Calculated properties

Tl2CO3 (No. 12), n-type conduction
functional: HSE06 with spin–orbit coupling
Seebeck coefficient at 300 K (doping 1e+18 per cm³): -490 μV/K
Seebeck coefficient at 300 K (doping 1e+19 per cm³): -295 μV/K
Seebeck coefficient at 300 K (doping 1e+20 per cm³): -122 μV/K
Seebeck coefficient at 300 K (doping 1e+21 per cm³): -38 μV/K

YSb3S6 (No. 11)
functional: HSE06 with spin–orbit coupling
undoped conductivity over relaxation time (900 K): 0.00071 ×10¹⁸ per Ω m s

SnSiF6 (C2/c), at 300 K
functional: DFT-r2SCAN
frequency below which heat is carried in 100 nm grains (50%): 52 cm-1
frequency below which heat is carried in 100 nm grains (90%): 503 cm-1

YGe2 (Cmmm), at 300 K
functional: DFT-r2SCAN
cubic forces at classical thermal displacements percent of harmonic: 21
four phonon percent of heat carrying phonons scattering: 11
tunnelling percent of conductivity: 19

Mg3TeO6 (No. 148), n-type conduction
functional: r2SCAN with spin–orbit coupling
Seebeck coefficient at 600 K (doping 1e+18 per cm³): -480 μV/K
Seebeck coefficient at 600 K (doping 1e+19 per cm³): -285 μV/K
Seebeck coefficient at 600 K (doping 1e+20 per cm³): -116 μV/K

Al2Ba3P4 (No. 15)
functional: HSE06 with spin–orbit coupling
undoped Seebeck coefficient (900 K): 34 μV/K

MgCaSrAs2 (No. 36)
functional: HSE06 with spin–orbit coupling
undoped conductivity over relaxation time (900 K): 0.00042 ×10¹⁸ per Ω m s

AlCdCuS3 (No. 8)
functional: DFT-r2SCAN
highest mode slope: 7.2 cm-1/GPa
highest mode Gruneisen parameter: 1.16
least Gruneisen parameter of modes from 50 cm-1: -1.5
bulk modulus: 76 GPa

Hg2P3Cl (No. 15)
functional: DFT-r2SCAN
mean longitudinal polar phonon: 16 meV

Cs2Hg3Sn2S8 (P-1)
functional: r2SCAN+rVV10 and r2SCAN
strongest infrared line: 328 cm-1
strongest infrared line's intensity: 502 km/mol
total infrared intensity: 3344 km/mol
highest polar longitudinal frequency: 371 cm-1

Ta2FeZn2O8 (No. 15)
functional: r2SCAN+U and HSE06
highest polar longitudinal frequency: 847 cm-1

Mn(C4H4N2)2(SeCN)2 (C2/m)
functional: r2SCAN+rVV10
remark: without LO-TO splitting
highest zone-center phonon frequency: 3192 cm⁻¹

TeS2O8 (C2/m), holes
functional: r2SCAN with spin–orbit coupling
remark: The holes are so heavy that they may hop rather than move in bands, which the calculation assumes
Seebeck coefficient at 600 K (doping 1e+18 per cm³): 824 μV/K
Seebeck coefficient at 600 K (doping 1e+19 per cm³): 625 μV/K
Seebeck coefficient at 600 K (doping 1e+20 per cm³): 427 μV/K
Seebeck coefficient at 600 K (doping 1e+21 per cm³): 224 μV/K

ZnSnAsP (R3m)
functional: DFT-r2SCAN
formation energy: -0.2 eV per atom

Ga2MnS4 (No. 82)
functional: r2SCAN and HSE06
elastic constant (C11): 63.0 GPa
elastic constant (C12): 29.7 GPa
elastic constant (C13): 37.7 GPa
elastic constant (C33): 67.2 GPa
elastic constant (C44): 36.6 GPa
elastic constant (C66): 31.1 GPa

MnCa2O4 (No. 142)
functional: r2SCAN+U
rms displacement at 298 K (Ca, c): 0.067 Å
rms displacement at 298 K (Ca, perpendicular to c): 0.092 Å
rms displacement at 298 K (Mn, c): 0.058 Å
rms displacement at 298 K (Mn, perpendicular to c): 0.050 Å
rms displacement at 298 K (O, c): 0.083 Å
rms displacement at 298 K (O, perpendicular to c): 0.084 Å